According to r²SCAN+rVV10, the (010) surface of NiSi (indexed in Pnma with b as the shortest axis), initially clean, following adsorption of 7.1 nitrogen atoms per nm² (1.13 nm^2 surface supercell) (remark: a rebuilt layer, which a real surface needn't reach; from a provisional projection; the starting surface has a lower form) has an ICOHP_avg,before of retained Ni–Si back bonds for surface Ni that ends up bonded to 1 added N of -2.05 eV and a mean ICOHP of remaining nickel–silicon back bonds after the modification at surface Ni attached to 1 added N of -1.95 eV.
According to r²SCAN+rVV10, a rearranged form of bare β-Si3N4(0001), after adsorbing 9.3 H per nm² (1.50 nm² cell) (remark: a rebuilt layer, which a real surface needn't reach; from a provisional projection) has an ICOHP_avg,before of retained N–Si back bonds for surface N that ends up bonded to 1 added H of -8.03 eV and a mean ICOHP of remaining nitrogen–silicon back bonds after the modification at surface N attached to 1 added H of -8.35 eV.